Calculated properties

compound & symmetry & system & theory & remark & upper cutoff frequency for 50% of the cumulative phonon thermal conductivity [THz] & cutoff phonon mean free path for 50% accumulation of κ_lat [nm] \\
\hline
4H-SiC & - & Mn on the Si site, 4H polytype, quasi-cubic (k) Si site, charge +1, 2 unpaired electrons, no free-carrier scattering, 1e20 defects/cm³, 300 K, relaxation-time approximation & r2SCAN + T-matrix and Boltzmann transport & this method missed its lab check on dopants that give free carriers; the defect's scattering is probably a little low; leaves out scattering by the defect's spin or reorientation & 3.3 & 1300 \\
wurtzite AlN & - & Pb on the Al site, q = +1, defect density 1×10²⁰ cm⁻³, RTA at 300 K, without phonon-carrier scattering & HSE06 (partly with r2SCAN force constants) + T-matrix and Boltzmann transport & the same calculation in r2SCAN missed its lab check on dopants that give free carriers; the defect's scattering is probably a little low; from a small supercell, whose images affect the defect strongly & 7.1 & 52 \\
C & Fd-3m & Mn on C's site, charge +1, 2 unpaired electrons, no free-carrier scattering, 1e20 defects/cm³, 300 K, relaxation-time approximation & PBEsol (partly with r2SCAN force constants) + T-matrix and Boltzmann transport & the same calculation in r2SCAN missed its lab check on dopants that give free carriers; leaves out scattering by the defect's spin or reorientation; from a small supercell, whose images affect the defect strongly & 9.2 & 250 \\